{"formula": "BiF3", "sg": "P63/mmc", "xc": "HSE06+BSE", "Eb (lowest direct exciton) [eV]": 0.780, "EX (lowest bright state) [eV]": 6.025, "strong-absorption edge at α = 10 × 10⁴ cm⁻¹ [eV]": 5.800, "reflectance R at λ = 589 nm [%]": 12.11, "real refractive index (589 nm)": 2.067, "measured": "BiF3 (cubic, Fm-3m): refractive index = 1.74 (at 589 nm)"}
{"formula": "Au7Mn2", "sg": "P-31m", "xc": "PBEsol", "remark": "not the ground state; without LO-TO splitting", "highest optical phonon frequency at Γ [1/cm]": 205}
{"formula": "NbMoSnC", "sg": "P-3m1, No. 164", "xc": "PBEsol", "mean density of states in a window of roughly ±0.2 eV centred on EF [states/eV per atom]": 0.555, "Voigt–Reuss–Hill shear modulus [GPa]": 79.50, "polycrystalline Young's modulus (Hill) [GPa]": 209.1, "C11 [GPa]": 282.9, "C12 [GPa]": 133.1, "C13 [GPa]": 141.3}
{"formula": "Nb2PtAl3", "sg": "P63/mmc", "xc": "SevenNet-l3i5 (machine-learned potential)", "Voigt–Reuss–Hill shear modulus [GPa]": 62.50, "polycrystalline Young's modulus (Hill) [GPa]": 167.1, "C11 [GPa]": 244.4, "C12 [GPa]": 121.6, "C13 [GPa]": 125.8, "C33 [GPa]": 309.0}
{"formula": "RuPt2AgCu4", "sg": "R-3m", "case": "+0.5% biaxial strain in the (11-20) plane", "xc": "PBEsol", "mean density of states in a window of roughly ±0.2 eV centred on EF [states/eV per atom]": 0.752, "spin polarization near the Fermi level [%]": -20.88, "maximum site-projected spin moment [μ_B]": 1.291, "strain energy per atom [meV/atom]": 0.515, "mean biaxial stress (tension positive) [GPa]": 1.622}
{"formula": "Ba2SrRuO6", "sg": "R-3, No. 148", "xc": "TM", "magnetization M [μ_B/atom]": 0.2}
{"formula": "BaNiO2", "sg": "P3121", "case": "spins parallel", "xc": "mBEEF", "magnetization M [μ_B/atom]": 0.5}
{"formula": "CsRb2RhO4", "sg": "I-4m2, No. 119", "xc": "SCAN+rVV10", "maximum site-projected spin moment [μ_B]": 0.930}
{"formula": "C6H6O4", "sg": "P21, No. 4", "xc": "rVV10", "electron band mass [m_0]": 2.42}
{"formula": "CdHfF6", "sg": "R-3, No. 148", "case": "at 6 gigapascals", "xc": "PBEsol", "average volume per atom [Å3/atom]": 13}
{"formula": "MgZrZn", "sg": "P4/nmm, No. 129", "xc": "PBEsol", "formation energy from the elements [eV/atom]": -0.1}
{"formula": "HgMn3Se3Te", "sg": "P3m1", "case": "spins alternating (11-20) planes", "xc": "PBEsol", "average volume per atom [Å3/atom]": 26}
{"formula": "Rb2MgCaF6", "sg": "Fm-3m, No. 225", "xc": "PET-MAD-S 1.6 (machine-learned potential)", "formation energy from the elements [eV/atom]": -3.7}
{"formula": "ordered GaSe0.5S0.5", "sg": "R3m, No. 160", "case": "ε_biax = +2% in the (0001) plane", "xc": "r2SCAN+D3(BJ)", "lowest Γ-point phonon frequency excluding acoustic modes (imaginary reported as negative) [1/cm]": 64.02}
{"formula": "MoPtAu", "sg": "Cmmm", "xc": "PET-OMat-S (machine-learned potential)", "incompressibility [GPa]": 185}
{"formula": "Mn3Pt7", "sg": "C2/m, No. 12", "case": "collinear AFM, moments changing sign from one (010) plane to the next", "xc": "r2SCAN", "magnetization M [μ_B/atom]": 0.0}